- RbAu$_{3}$Si (R3, #146), As$_\text{Si}$ center, on 1 of 7 sublattice sites: SevenNet-l3i5 (machine-learned potential) substitution energy E$_{sub}$ 0.0 eV
- 1T-PdSe2 (P-3m1), Sn substituting for Pd, 1 in 9: r2SCAN (remark: doubtful: it includes the strain energy of another functional's geometry) substitution energy E$_{sub}$ 0.0 eV
- wurtzstannite Cu$_{2}$ZnSnS$_{4}$, Nb$_\text{Sn}$ center, on 1 of 4 sublattice sites: r2SCAN substitution energy E$_{sub}$ -1.0 eV
- Bi$_{2}$Sb$_{2}$Te$_{3}$ (R$\bar{3}$m, #166), Pb$_\text{Bi}$ center, on 1 of 8 sublattice sites: MS1 (remark: doubtful: it includes the strain energy of another functional's geometry) substitution energy E$_{sub}$ 0.3 eV
- anorpiment (As$_{2}$S$_{3}$) (P$\bar{1}$, #2), Cd$_\text{As}$ center (site 1 of 4), on 1 of 16 sublattice sites: r2SCAN+D3(BJ) (remark: doubtful: it includes the strain energy of another functional's geometry) substitution energy E$_{sub}$ 0.8 eV
- Pt$_{2}$Ni$_{3}$CuAl$_{6}$ (Cm, #8), Ag$_\text{Pt}$ center (next to 8 Al, 1 Cu, 4 Ni and 1 Pt), on 1 of 6 sublattice sites: HSE06 (remark: doubtful: it includes the strain energy of another functional's geometry) substitution energy E$_{sub}$ 2.5 eV
- Ge$_{5}$Si$_{7}$ (P$\bar{4}$m2, #115), Sn$_\text{Si}$ center (site 1 of 4), on 1 of 28 sublattice sites: HSE06 substitution energy E$_{sub}$ 0.4 eV
- Gd$_{3}$InO$_{6}$ (R$\bar{3}$, #148), Pb$_\text{In}$ center (site 2 of 2), on 1 of 4 sublattice sites: PBEsol substitution energy E$_{sub}$ 2.1 eV
- ordered Ga$_{0.125}$Al$_{0.875}$As (Amm2, #38), Cd$_\text{Al}$ center (site 4 of 4), on 1 of 21 sublattice sites: AM05 (remark: doubtful: it includes the strain energy of another functional's geometry) substitution energy E$_{sub}$ 1.4 eV
- MgCu$_{5}$O$_{8}$ (I$\bar{4}$m2, #119), Au$_\text{Cu}$ center (4-fold site), on 1 of 10 sublattice sites: r2SCAN (remark: not the ground state; doubtful: this method may have relaxed the cell to another structure than the given one) substitution energy E$_{sub}$ 2.6 eV
- Sr$_{2}$Ta$_{2}$O$_{7}$ (Cmcm, #63), Y$_\text{Sr}$ center (12-fold site), on 1 of 8 sublattice sites: PET-OMat-S (machine-learned potential) substitution energy E$_{sub}$ -0.1 eV
- Ba$_{3}$W$_{2}$O$_{9}$ (R$\bar{3}$c, #167), Mg$_\text{W}$ center, on 1 of 4 sublattice sites: AM05 (remark: doubtful: it includes the strain energy of another functional's geometry) substitution energy E$_{sub}$ 9.2 eV
- Ga$_{8}$PAs$_{6}$Sb (Pm, #6), Bi$_\text{As}$ center (site 6 of 6), on 1 of 12 sublattice sites: LDA (remark: doubtful: it includes the strain energy of another functional's geometry) substitution energy E$_{sub}$ 1.1 eV
- Cu$_{2}$CdSiSe$_{4}$ (Pmn2$_{1}$, #31), O$_\text{Se}$ center (site 2 of 3), on 1 of 16 sublattice sites: r2SCAN substitution energy E$_{sub}$ -1.5 eV
- CuBC$_{4}$N$_{4}$ (P$\bar{4}$3m, #215), In$_\text{Cu}$ center, on 1 of 4 sublattice sites: PBEsol substitution energy E$_{sub}$ 4.5 eV
- C15 NbCo$_{2}$, Ti$_\text{Co}$ center, on 1 of 16 sublattice sites: MACE-MPA-0 (machine-learned potential) substitution energy E$_{sub}$ -0.3 eV
- Sc6MoAs2 (P-62m), Lu substituting for Sc (12-fold site), 1 in 18: PBEsol substitution energy E$_{sub}$ 0.4 eV
- Hg2Zn2SeTe3 (R3m), As substituting for Se, 1 in 4: MACE-MPA-0 (machine-learned potential) substitution energy E$_{sub}$ 0.9 eV
- PtTe (R$\bar{3}$m, #166), W$_\text{Pt}$ center, on 1 of 14 sublattice sites: PET-OMat-S (machine-learned potential) (remark: doubtful: it includes the strain energy of another functional's geometry) substitution energy E$_{sub}$ 1.7 eV
- Ni$_{2}$AuGa (P4/mmm, #123), Pb$_\text{Ga}$ center, on 1 of 8 sublattice sites: HSE06 substitution energy E$_{sub}$ 1.5 eV
- Pt$_{2}$PdAl (P4/mbm, #127), Hg$_\text{Al}$ center, on 1 of 8 sublattice sites: r2SCAN+SOC substitution energy E$_{sub}$ 2.7 eV
- ordered Hf$_{0.75}$Ti$_{0.25}$C (C2/m, #12), Zr$_\text{Ti}$ center, on 1 of 6 sublattice sites: PBEsol substitution energy E$_{sub}$ -0.1 eV
- SrNi$_{2}$Ga$_{2}$ (Cmme, #67), Pd$_\text{Ni}$ center (5-fold site), on 1 of 12 sublattice sites: HSE06 substitution energy E$_{sub}$ -1.2 eV
- monoclinic Ag$_{2}$CO$_{3}$, Ni$_\text{C}$ center, on 1 of 6 sublattice sites: r2SCAN (remark: doubtful) substitution energy E$_{sub}$ 3.8 eV